DFT results

r²SCAN-L run on As3BiGa3In (R3m) (remark: doubtful: it includes the strain energy of another functional's geometry) finished: formation energy from the elements = -0.21 eV/atom
MACE-MPA-0 (machine-learned potential) run on Pt3SSe3Te2 (Cm) (remark: doubtful: it includes the strain energy of another functional's geometry) finished: formation energy from the elements = -0.35 eV/atom
r2SCAN run on C3Ge3PbTa5 (P3m1) finished: density of electronic states g(E) within roughly 0.4 eV on either side of the Fermi level = 0.516 states/eV per atom
SCAN run on MnNiSn4 (P4/mmm) (remark: not the ground state) finished: net magnetization = 0.62 μ_B/atom
evGW0@r²SCAN run on ordered SnTe0.25S1.75 (P3m1), +1.5% (0001) biaxial strain finished: calculated minimum direct band gap = 1.875 eV
WC run on tetragonal barium titanate (P4mm) finished: calculated bandgap energy = 1.74 eV; vs expt.: band gap = 3.3 eV (tetragonal)
PBEsol run on Hf2PbV (P4/mmm) finished: density of electronic states g(E) within roughly 0.2 eV on either side of the Fermi level = 0.832 states/eV per atom, average vF = 3.118 10⁵ m/s
r2SCAN run on CuGa2Te4 (I-42m), started as I-42m finished: ΘD (elastic) = 184.3 K
PBEsol run on Ir2Ga5 (C2/c), -3% uniaxial strain along [010] finished: density of electronic states g(E) within roughly 0.4 eV on either side of the Fermi level = 0.190 states/eV per atom, strain energy = 8.429 meV per atom, uniaxial stress (tension positive) = -5.696 GPa
vdW-DF-cx run on GeSeTa2Te (P3m1) finished: atomic volume = 22.3 A^3/atom
PET-OMat-S (machine-learned potential) run on Al5AsN2P2 (I-4m2) finished: GH = 53.66 GPa, VRH Young's modulus = 137.3 GPa, elastic stiffness c11 = 190.5 GPa, elastic stiffness c12 = 44.69 GPa, elastic stiffness c13 = 83.36 GPa, elastic stiffness c33 = 131.3 GPa
EAM (force field) run on Fe5PdNi6 (Immm) finished: GH = 52.11 GPa, VRH Young's modulus = 139.3 GPa, ν_VRH = 0.337, polycrystalline P-wave velocity = 4.912 km s⁻¹, transverse elastic wave velocity in the polycrystal = 2.435 km s⁻¹, ΘD (elastic) = 359.3 K